Calculated properties

Formula, Method, E(products) − E(reactants) for reaction with one F atom [eV]
molecular H2FSi-OSiF3, "ωB97M-V (PySCF, basis: jul-cc-pV(5+d)Z)", -0.607